Simulation summary

At the PBEsol level, GdLa3O (space group Cmmm) shows a DOS near E$_{F}$ (about ±0.4 eV) of 1.227 states/eV per atom and a maximum spin magnetic moment on a single atom of 7.381 μB.
According to MACE-MPA-0 (machine-learned potential), WPd$_{2}$Au$_{2}$ (space group Cm, no. 8) has a G$_{VRH}$ of 66.68 GPa, a VRH Young's modulus of 180.0 GPa, a max. Γ phonon freq. (computed cell) of 176.3 cm^-1, a mixing enthalpy with respect to I4/m WPd$_{4}$ and I4/m WAu$_{4}$ of -30.96 meV atom⁻¹, an isotropic Poisson ratio (VRH) of 0.350 and an aggregate compressional wave velocity V$_{P}$ of 4.211 km/s.
According to rVV10, Zr$_{2}$TaSe$_{6}$ (space group C2/m, no. 12) has an enthalpy of formation of -1.09 eV per atom.
According to HSE06, a neutral Sc vacancy in ScAgZn2 (space group Fm-3m) (32-atom cell) has a DOS near E$_{F}$ (about ±0.4 eV) of 0.350 states/eV per atom.
According to v2-sregTM, Ag at the Au position (next to 6 Al) in Sr$_{2}$Au$_{5}$Al$_{5}$ (space group Pmmm, no. 47) (1 of 10 replaced) has a DOS near E$_{F}$ (about ±0.4 eV) of 0.372 states/eV per atom.
According to PBEsol, AuSnSb (space group Pbca, no. 61) has an enthalpy of formation of -0.16 eV per atom.
At the HSE06 level, the (10-10) surface of Nb6CN2 (space group P-31m) (13.8 Å film) shows a workfunction of 3.53 eV.
At the MACE-MPA-0 (machine-learned potential) level, Sr4NiO6 (space group R-3c) shows a C44 of 31.66 GPa and an isotropic Poisson ratio (VRH) of 0.300.
At the PBEsol level, Bi at the Cd position (site 5 of 6) in MgCd$_{6}$Se$_{3}$Te$_{4}$ (space group R3m, no. 160) (1 of 18 replaced) (remark: doubtful) shows a substitutional energy of 1.60 eV.
At the HSE06 level, In at the Si position in CoAl$_{6}$Si$_{2}$ (space group P31m, no. 157) (1 of 12 replaced) shows a DOS near E$_{F}$ (about ±0.4 eV) of 0.198 states/eV per atom.
According to r2SCAN, Mg$_{5}$In$_{2}$Ga(100) (space group I4/mmm, no. 139) (thickness t = 6.7 Å) (remark: doubtful) has a DOS near E$_{F}$ (about ±0.2 eV) of 0.466 states/eV per atom.
At the SevenNet-0 (machine-learned potential) level, Ti$_{3}$MoGa$_{2}$(010) (space group Cmmm, no. 65) (thickness t = 12.9 Å) shows a surface energy γ of 1.36 J/m2.
According to HSE06, a neutral Zn-site vacancy (site 1 of 2) in Ca$_{5}$AuZn$_{4}$ (space group P4/mmm, no. 123) (40-atom simulation cell) has a DOS near E$_{F}$ (about ±0.4 eV) of 0.564 states/eV per atom.
According to HSE06+D3(BJ), hafnium triselenide (HfSe$_{3}$) (space group P2$_{1}$/m, no. 11) has a calculated largest energy gap near the Fermi level of 0.683 eV and a calculated occupied-unoccupied gap of 0.683 eV. As measured, it has an optical gap of 1.02 eV (ZrSe3 type, diffuse reflectance spectroscopy).
According to HSE06, Bi at the Ge position (site 3 of 3) in SnGe$_{3}$SeTe$_{3}$ (space group Cm, no. 8) (1 of 18 replaced) has a calculated largest energy gap near the Fermi level of 0.381 eV and a calculated occupied-unoccupied gap of 0.000 eV.
At the HSE06 level, Cu at the Zn position (site 6 of 6) in CdZn$_{3}$S$_{2}$Te$_{2}$ (space group Cm, no. 8) (1 of 12 replaced) shows a calculated largest energy gap near the Fermi level of 1.084 eV and a calculated occupied-unoccupied gap of 0.000 eV.
At the LDA level, MnFe$_{2}$Ga(010) (space group Immm, no. 71) (thickness t = 8.0 Å) (remark: doubtful: it includes the strain energy of another functional's geometry) shows a surface energy γ of 2.59 J/m2.
At the HSE06 level, a neutral F self-interstitial in RuGaF$_{6}$ (space group R$\bar{3}$, no. 148) (32-atom simulation cell) shows a calculated largest energy gap near the Fermi level of 2.018 eV, a calculated occupied-unoccupied gap of 2.018 eV, a M$_{tot}$ per cell of 3 μB and a maximum spin magnetic moment on a single atom of 0.747 μB.
According to rev-vdW-DF2, a neutral As-on-In antisite defect (site 1 of 5) in In$_{5}$AlAs$_{4}$Sb$_{2}$ (space group P1, no. 1) (vs. pure elements, 24 atoms/cell) (remark: doubtful: it includes the strain energy of another functional's geometry) has a formation enthalpy of 1.42 eV.
At the rVV10 level, Ga at the vanadium position in 1T-vanadium disulfide (space group P$\bar{3}$m1, no. 164) (1 of 9 replaced) shows a DOS near E$_{F}$ (about ±0.4 eV) of 0.646 states/eV per atom, a spin polarization around the Fermi energy of 22.93 %, a M$_{tot}$ per cell of 5.007 μB and a maximum spin magnetic moment on a single atom of 0.700 μB.
According to rigid-ion Morse (force field), Ni$_{4}$ZnO$_{5}$ (space group C2/m, no. 12) (remark: not the ground state) has a V/N of 9.2 A^3/atom.
According to HSE06, a neutral Pt-site vacancy in NbRh$_{2}$Pt (space group P4/mmm, no. 123) (vs. pure elements, 32 atoms/cell) (remark: doubtful: it includes the strain energy of another functional's geometry) has a formation enthalpy of 3.30 eV.
According to PET-OMAD-S (machine-learned potential), Pb substituting for Sb (site 4 of 6) in a sheet of Sb2SSeTe (1 in 18) has a substitutional energy of -0.40 eV.
At the HSE06+D3(BJ) level, HfTa$_{2}$SnSe$_{8}$ (space group P2/m, no. 10) (remark: doubtful: it includes the strain energy of another functional's geometry) shows an enthalpy of formation of -0.89 eV per atom.
At the r2SCAN level, TbPtP(11$\bar{2}$0) (space group P$\bar{6}$m2, no. 187) (thickness t = 4.1 Å) shows a DOS near E$_{F}$ (about ±0.2 eV) of 0.655 states/eV per atom, a spin polarization around the Fermi energy of -38.79 % and a maximum spin magnetic moment on a single atom of 5.935 μB.
At the r2SCAN+rVV10 level, FeNbF$_{6}$ (space group Fm$\bar{3}$m, no. 225) shows a DOS near E$_{F}$ (about ±0.4 eV) of 0.558 states/eV per atom, a spin polarization around the Fermi energy of -100 % and a maximum spin magnetic moment on a single atom of 3.696 μB.
At the optB86b-vdW level, TiNb$_{2}$Si$_{5}$Ge (space group C2, no. 5) (remark: doubtful: it includes the strain energy of another functional's geometry) shows an enthalpy of formation of -0.52 eV per atom.
According to HSE06, Rb$_{2}$Cd$_{2}$SSe$_{2}$(110) (space group C2/m, no. 12) (thickness t = 4.1 Å) has a calculated band-gap energy of 2.96 eV.
At the HSE06 level, Pt$_{7}$Ag$_{5}$(100) (space group P2/m, no. 10) (thickness t = 5.9 Å) (remark: doubtful: it includes the strain energy of another functional's geometry) shows a surface energy γ of 1.59 J/m2.
According to PBEsol, In at the Rh position in WRh$_{3}$ (space group P6$_{3}$/mmc, no. 194) (1 of 18 replaced) (remark: doubtful: the average over energy may be far from the value at the Fermi level itself, and can even change the other way) has a DOS near E$_{F}$ (about ±0.4 eV) of 0.699 states/eV per atom.
According to PBEsol, Sn at the Al position (site 4 of 5) in Ca$_{2}$AgAl$_{7}$ (space group C222, no. 21) (1 of 21 replaced) has a substitutional energy of 0.02 eV.
According to BEEF-vdW, Nb$_{2}$W$_{2}$S$_{5}$Te$_{3}$ (space group Cm, no. 8) has a DOS near E$_{F}$ (about ±0.4 eV) of 0.486 states/eV per atom.